Calculated properties

When orthorhombic CdK$_2$Pb in Cmcm is calculated with r²SCAN with spin–orbit coupling (remark: The undoped crystal's own electrons and holes change the coefficient by 10 μV/K or more up to 10¹⁸ per cm³ at 300 K, up to 10¹⁹ at 600 K and up to 10²⁰ at 900 K, and the second set's often at heavier doping and lower temperature too. Those values hang on the gap, and on giving electrons and holes the same relaxation time. r2SCAN usually makes a gap too narrow. HSE06 gives these bands a gap of 0.36 eV), the intrinsic c-axis thermopower at 300 K is -241 μV K⁻¹.